Calculated properties

AM05+U gives a neutral manganese antisite on the uranium site in Ba$_{2}$UMnO$_{6}$ [Fm$\bar{3}$m] (40-atom cell) a net spin magnetic moment per cell of 21 μB and a largest on-site spin moment of 4.511 μB.
HSE06 predicts that the (010) facet of Ca$_{3}$Ga$_{2}$Ge$_{2}$ [Immm] (6.7 Å film) (remark: doubtful: it includes the strain energy of another functional's geometry) has a specific surface energy of 1.00 J/m2.
mTASK predicts that a neutral vacant cadmium site in BeCdSe$_{2}$ [I$\bar{4}$2d] (32-atom cell) has a net spin magnetic moment per cell of 2 μB and a largest on-site spin moment of 0.326 μB.
HSE06 gives the (11$\bar{2}$0) facet of zinc metasilicate (ZnSiO$_{3}$) [R3m] (6.3 Å film) a calculated direct gap E$_{g}$,dir of 4.670 eV.